Formula; Symmetry; System; Theory; Remark; Result; experiment
InGa2AsSb2; #156; Sn atom occupying a Sb lattice site (SnSb) (next to 1 Ga and 3 In), 1 in 8; LDA; doubtful: it includes the strain energy of another functional's geometry; substitutional energy 0.37 eV; -
Hf4SbAsP2; #187; (11-20) slab, 3.7 Å film; HSE06; -; average DOS within approximately ±0.2 eV of the Fermi level 0.356 states/eV per atom; -
NiV2Se6; #12; isolated sheet, 1 layer; rVV10; -; cleaving energy 0.47 J/m2; -
VCr2Pt8; #71; (001) slab, 17.3 Å film; PBEsol; -; calculated VBM–CBM gap 0.00 eV; -
Fe3InPb2; #65; -; r2SCAN; -; net magnetic moment μ 1.28 μ_B/atom; -
CoPt5; #189; Au atom occupying a Pt lattice site (AuPt) (next to 2 Co and 10 Pt), 1 in 30; optPBE-vdW; doubtful: it includes the strain energy of another functional's geometry; substitutional energy 0.44 eV; -
AgCuAl; P21/m; (010) surface, 11.0 Å film; PBEsol; -; surface energy σ 1.09 J/m2; -
CdHg2S3; #5; neutral S-site vacancy (VS) (3-fold site), 24-atom cell; r2SCAN+D3(BJ); -; "average outward displacement of the defect's nearest neighbors -0.126 Å; largest host-atom relaxation distance 0.795 Å"; -
MgAg4Al2; #166; -; PET-OMat-S (machine-learned potential); -; ΔE_f -0.09 eV/atom; -
Ta3Cr; #123; (110) slab, 6.7 Å film; HSE06; -; electron work function 4.83 eV; -
baddeleyite-type TiO2; P21/c; Na substituting for Ti, 1 in 8; HSE06; doubtful; calculated widest band gap in the vicinity of the Fermi level 1.607 eV; undoped TiO2 (anatase, I41/amd): band gap = 3.2 eV
Ba5Se3STe; #8; -; PET-OMAD-S (machine-learned potential); -; "G_Hill 20.38 GPa; Young's modulus (Voigt–Reuss–Hill average) 51.76 GPa; max. Γ phonon freq. (computed cell) 175.1 cm⁻¹; E_mix (ref. Ba5Se4Te and Ba5S4Te, both I4/m) 2.171 meV/atom; VRH Poisson's ratio 0.270; polycrystalline P-wave velocity 3.593 km s⁻¹"; -